At the PBEsol level, rhombohedral Al₇P₂As₃Sb₂ (R3m, #160) (under biaxial strain of +3% in the (101̄0) plane) (remark: without LO-TO splitting) shows a highest-frequency Γ mode without LO–TO splitting of 406 1/cm.
According to MACE-MPA-0 (machine-learned potential), Ba2AuN (R-3m) has an arithmetic mean of the Voigt and Reuss shear moduli of 15.45 GPa, a Hill-averaged Young's modulus of 40.59 GPa, a C11 of 56.49 GPa, a C12 of 26.79 GPa, a C13 of 25.32 GPa and a C33 of 59.09 GPa.
According to SCAN, tetragonal BiAlPAs (P4̄m2, #115) has a density of states N(E) averaged over approximately E_F ± 0.2 eV of 0.169 states/eV per atom.
According to TPSS, MgH2CdO2Cl2 (P3m1) has an enthalpy of formation of -1.4 eV per atom.
At the PBEsol level, orthorhombic Ba₂SnO₄ (Pbam, #55) shows an enthalpy of formation of -2.3 eV per atom.
At the HSE06 level, V3In (Cmmm) (remark: doubtful: the cell is unstable against strain in DFT) shows a bulk modulus of 154 GPa.
At the LDA level, cubic ordered Rb₀.₅K₀.₅Br (Fm3̄m, #225) (in the unit cell of RbKCl₂) (remark: without LO-TO splitting) shows a highest-frequency Γ mode without LO–TO splitting of 140 1/cm.
At the r²SCAN level, TaPd6Sn (P4/mmm) (remark: without LO-TO splitting) shows a highest-frequency Γ mode without LO–TO splitting of 211 1/cm.
At the HSE06+BSE level, hexagonal SrZnOS (P6₃mc, #186) shows a refractive index at λ = 589 nm from the Bethe–Salpeter equation of 2.344.
According to r²SCAN, tetragonal HfTi₂Pt₄Sb₄ (I4̄2m, #121) has a lowest optical-branch frequency at the BZ center (negative for an imaginary mode) of 88.94 1/cm, an average lattice thermal conductivity at 300 K of 9.589 W/(m·K), a lattice thermal conductivity perpendicular to the c axis at 300 K of 9.572 W/(m·K), a lattice thermal conductivity in the c direction at 300 K of 9.622 W/(m·K) and an orientation-averaged phonon thermal conductivity at 300 K for isotopically pure material of 9.668 W/(m·K).
At the optB88-vdW level, monoclinic Cd₂BN₂Cl (C2/c, #15) (remark: without LO-TO splitting) shows a highest-frequency Γ mode without LO–TO splitting of 1683 1/cm.
According to PBEsol, trigonal YLiSe₂ (P3̄m1, #164) has an enthalpy of formation of -1.7 eV per atom.